Computed values

CrAlO2Cl2 (space group Pmm2); rVV10; V/N: 15.6 A^3/atom
CdH4MgO4 (space group C2/m); PBE+D3(BJ); V/N: 9.0 A^3/atom
Al2InSb3 (space group P3m1); PET-MAD-S 1.6 (machine-learned potential); V/N: 31.2 A^3/atom
GeMgO4Zn (space group Imma); MACE-MPA-0 (machine-learned potential); V/N: 11.0 A^3/atom